First-principles data

Formula; Symmetry; Case; Method; Result
rhombohedral bismuth ruthenium aluminum oxide (Bi₂RuAlO₆); R3̄; biaxially strained by +1.5% in the (0001) plane, cell otherwise fixed; r2SCAN meta-GGA; "density of states within about 0.2 eV of the Fermi level 0.429 states/eV per atom; spin polarisation near the Fermi level -99.97 %; largest spin moment on one atom 0.761 μB; energy relative to the unstrained cell 6.760 meV/atom; mean in-plane stress, positive in tension 6.371 GPa"
B1 aluminum phosphide; -; -; mTASK; "density of states within about 0.2 eV of the Fermi level 0.165 states/eV per atom; mean Fermi velocity 5.769 10⁵ m/s"
hexagonal zinc telluride (ZnTe); P6₃/mmc; starting from the NiAs-type structure; vdW-DF-C09; "density of states within about 0.2 eV of the Fermi level 0.268 states/eV per atom; mean Fermi velocity 5.492 10⁵ m/s"
orthorhombic Ca-Ir-Pb compound CaIrPb₂; Cmcm; ε_biax = +2% in the (001) plane; r2SCAN+rVV10; "density of states within about 0.2 eV of the Fermi level 0.469 states/eV per atom; energy relative to the unstrained cell 4.036 meV/atom; mean in-plane stress, positive in tension 1.389 GPa"